Calculated properties

Task: estimate the r2SCAN result for Ca1 Ga4 O7 (space group C2/c).
Answer: shear modulus G 36.7 GPa, elastic modulus (E) 99.3 GPa, Poisson ratio (ν) 0.35, mass per unit volume 4.41 g/cm³, bulk modulus under hydrostatic loading 113 GPa and A^U 1.1

Q: What does r2SCAN give for Ag2 Sn2 Sr1 (space group I4/mmm)?
A: The shear modulus G is 14.6 GPa, the elastic modulus (E) is 40.3 GPa, the Poisson ratio (ν) is 0.38, the mass per unit volume is 6.96 g/cm³, the bulk modulus under hydrostatic loading is 54.4 GPa and the A^U is 0.66.

Q: What does r2SCAN give for I1 Ni1 O6 Sr1 (space group C2)?
A: The shear modulus G is 48.1 GPa, the elastic modulus (E) is 125 GPa, the Poisson ratio (ν) is 0.30, the mass per unit volume is 5.07 g/cm³, the bulk modulus under hydrostatic loading is 97.7 GPa and the A^U is 0.97.

Task: estimate the r2SCAN result for Ir2 Mg6 Pt1 (space group P-3m1).
Answer: shear modulus G 49.1 GPa, elastic modulus (E) 126 GPa, Poisson ratio (ν) 0.28, mass per unit volume 8.11 g/cm³, bulk modulus under hydrostatic loading 95.6 GPa and A^U 1.2